amorphous Ti49Hf28Ta23 oxide was studied in r2SCAN+rVV10 (remark: a learned potential made the glass), where its electronic dielectric constant equals 4.87 and its static dielectric constant equals 22.9.
Within r2SCAN+rVV10, melt-quenched amorphous Si0.43Y0.26Al0.24B0.07OxNy (N/(N+O) = 0.2) (remark: a learned potential made the glass) is found to have an electronic dielectric constant of 3.14 and a static dielectric constant of 9.63.
Within r2SCAN+rVV10, melt-quenched amorphous As39Sb24Se37 (remark: a learned potential made the glass) is found to have an electronic dielectric constant of 13.9 and a static dielectric constant of 28.0.
Within r2SCAN+rVV10, melt-quenched amorphous SiO2-B2O3-P2O5 (26.7 mol% B2O3 and 6.7 mol% P2O5, balance SiO2) (remark: a learned potential made the glass) is found to have an electronic dielectric constant of 2.16 and a static dielectric constant of 3.72.
Within r2SCAN+rVV10, melt-quenched amorphous SnO2-In2O3-SiO2-Ga2O3 (21.4 mol% SiO2, 10.7 mol% In2O3 and 8.3 mol% Ga2O3, balance SnO2) (remark: a learned potential made the glass) is found to have an electronic dielectric constant of 3.79 and a static dielectric constant of 12.3.
Within r2SCAN+rVV10, melt-quenched amorphous Al2O3-SiO2 (36.1 mol% Al2O3, balance SiO2) (remark: a learned potential made the glass) is found to have an electronic dielectric constant of 2.47 and a static dielectric constant of 6.07.
Within r2SCAN+rVV10, amorphous Si45Al23Zn21Ba11 oxide (remark: a learned potential made the glass) is found to have an electronic dielectric constant of 2.63 and a static dielectric constant of 7.66.
melt-quenched amorphous In2O3-HfO2-ZnO-SnO2 (32 mol% HfO2, 18.7 mol% ZnO and 16 mol% SnO2, balance In2O3) was studied in r2SCAN+rVV10 (remark: a learned potential made the glass), where its electronic dielectric constant equals 4.35 and its static dielectric constant equals 19.0.
Within r2SCAN+rVV10, melt-quenched amorphous Hf0.67Y0.33OxNy (N/(N+O) = 0.22) (remark: a learned potential made the glass) is found to have an electronic dielectric constant of 4.82 and a static dielectric constant of 21.1.
Within r2SCAN+rVV10, amorphous Ta78Y22 oxide (remark: a learned potential made the glass) is found to have an electronic dielectric constant of 4.38 and a static dielectric constant of 20.5.
amorphous Al85Y15 oxide was studied in r2SCAN+rVV10 (remark: a learned potential made the glass), where its electronic dielectric constant equals 3.00 and its static dielectric constant equals 9.74.
melt-quenched amorphous Si0.76Ca0.24OxNy (N/(N+O) = 0.18) was studied in r2SCAN+rVV10 (remark: a learned potential made the glass), where its electronic dielectric constant equals 2.74 and its static dielectric constant equals 7.17.